With r2SCAN, we obtain for Ta_Rh at the Σ3 (111)[1-10] STGB in CsCl-type RhAl (one solute per 0.61 nm² of GB, occupying the most loosely packed Rh site) (remark: not checked against measurements) an E_seg relative to a substitutional site in bulk RhAl (negative if bound) of -1.73 eV.